{"formula": "H interstitial near the amorphous HfO2/amorphous Al2O3 interface", "case": "1.9 Å from interface 1 in a-Al2O3, bonded to 1 O for q = +1 and to 2 Al for q = -1", "xc": "HSE06", "remark": "one site in one model", "integrated spin density in charge state +1 [μB]": 0.00, "nearest-neighbor distance of the H atom, to O, charge state +1 [Å]": 0.997, "IAO partial charge on H (charge state +1) [e]": 0.39}
{"formula": "a-In-Zn-O (cation ratio In:Zn = 2:1)", "case": "O atom (bonded to 4 Zn; 2.73 Å from the defect) at interstitial H (charge -1; as H on metal; nearest metals Zn at 1.6 Å, Zn at 2.2 Å, Zn at 2.7 Å, In at 2.8 Å and Zn at 3.0 Å)", "xc": "HSE06 on r²SCAN geometries", "remark": "such values missed their lab check; a learned potential made the glass; usually not the lowest form at this charge; includes a lasting rearrangement of the glass; the sign means little, as η is near 1", "¹⁷O C_Q [MHz]": 1.65}
{"formula": "2H-AlN", "case": "pair made of Sc substituting for Al and a H interstitial defect, charge 0, spin 1/2, about Cs symmetry, nucleus: N with 3 Al at 1.87 to 1.88 Å, 1 Sc at 2.11 Å and 1 H at 2.15 Å, 2.15 Å from the atom with the most spin", "xc": "HSE06", "remark": "this charge is never the stable one", "¹⁴N principal hyperfine coupling constant (smallest in magnitude) [MHz]": 6.50, "¹⁴N principal hyperfine coupling constant (middle by magnitude) [MHz]": 6.55, "largest-magnitude principal value of the ¹⁴N hyperfine tensor [MHz]": 17.7, "core contribution to A_iso(¹⁴N) [MHz]": -3.37}
{"formula": "monoclinic HfO2", "case": "pair made of C substituting for O and W substituting for Hf, charge -2, spin 1, on the O site with 4 Hf at a mean 2.20 Å, about C1 symmetry, nucleus: Hf with 6 O at 2.08 to 2.27 Å and 1 C at 2.16 Å, 3.26 Å from the atom with the most spin", "xc": "HSE06", "spin-up minus spin-down electron count in the atom's Voronoi cell [electrons]": 0.024, "s contribution to the site's PAW-sphere spin magnetisation [electrons]": 0.001, "d-projected spin magnetization within the atom's PAW sphere [electrons]": 0.020}